Calculated properties

Calculations on H₃O⁺-mediated Al–N bond hydrolysis in Al(NH₂)₂(NH₃)–NHAl(NH₂)₂(NH₃) (AlN cluster model) in aqueous solution (with 3 extra water molecules treated explicitly, 1 mol L⁻¹ etchant, via hydrolysis) with PBE0-D3(BJ)/SMD//B3LYP-D4 (remark: this method missed its lab check; includes the metal's uptake of water; the metal may hold too few waters; forms with a further bridge, which can be much lower, were left out) yield a G(reactant complex) − G(separated reactants) at 25 °C of -347.0 kJ mol⁻¹, a Gibbs free energy of activation for Al–N bond cleavage at 25 °C relative to the separated reactants of -294.5 kJ mol⁻¹ and a free energy of the product complex with respect to the isolated reactants at 25 °C of -349.7 kJ mol⁻¹. With r2SCAN-D4/SMD//B3LYP-D4, we obtain for the reaction of Si(OH)F₂-NHSiH₃ (Si3N4 cluster model) with two HF in water to break the Si–N bond (3 extra explicit H2O, [preassociated etchant] = 1 M, associative mechanism) (remark: this method missed its lab check) a G(reactant complex) − G(separated reactants) at 25 °C of 22.2 kJ mol⁻¹, a ΔG_TS1 referenced to the separate reactants (Si–F bond making and H transfer, T = 25 °C) of 34.0 kJ mol⁻¹, a ΔG(INT1, adduct) at 25 °C relative to separated reactants of 5.4 kJ mol⁻¹, a ΔG‡(TS2, H transfer) measured from the separated reactants at 25 °C of 1.9 kJ mol⁻¹, a second-intermediate free energy referenced to the free reactants (adduct, 25 °C) of -14.9 kJ mol⁻¹ and a free energy of the product complex with respect to the isolated reactants at 25 °C of -68.2 kJ mol⁻¹. With ωB97M-V/SMD//B3LYP-D4, we obtain for the aqueous cleavage of the Si-N bond of SiF3-NHSi(CH3)3 (a cluster model of SiCN) by HF (3 further explicit waters, etchant at 1 mol/L, associative path) (remark: this method missed its lab check) a G(reactant complex) − G(separated reactants) at 25 °C of 30.7 kJ mol⁻¹, a free energy of TS1 with respect to the isolated reactants at 25 °C (Si–F formation with 2 H transfers) of 34.6 kJ mol⁻¹, a ΔG(INT1, adduct) at 25 °C relative to separated reactants of 8.6 kJ mol⁻¹, a second-intermediate free energy referenced to the free reactants (adduct, 25 °C) of -27.7 kJ mol⁻¹, a relative Gibbs energy of the third transition state (Si-O bond formation, 25 °C, separated reactants = 0) of -16.9 kJ mol⁻¹ and a ΔG(separated reactants → adduct IM3) at 25 °C of -55.3 kJ mol⁻¹. With ωB97M-V/SMD//B3LYP-D4, we obtain for aqueous Ge-O scission with OH⁻ as the etching species (Ge(OH)₃-OGe(OH)₃ cluster for GeO₂) (1 M etchant, no further explicit water, associative path) (remark: this method missed its lab check; with so few waters the separated reactants lie too high, so the etchant seems too reactive) a G(reactant complex) − G(separated reactants) at 25 °C of -61.4 kJ mol⁻¹, a ΔG_TS1 referenced to the separate reactants (Ge–O bond making and H transfer, T = 25 °C) of -45.8 kJ mol⁻¹, a relative Gibbs energy of the intermediate adduct (25 °C, separated reactants taken as zero) of -83.0 kJ mol⁻¹, a relative free energy of TS2 at 25 °C (Ge-O cleavage, separated reactants taken as zero) of -49.6 kJ mol⁻¹ and a free energy of the product complex with respect to the isolated reactants at 25 °C of -56.1 kJ mol⁻¹.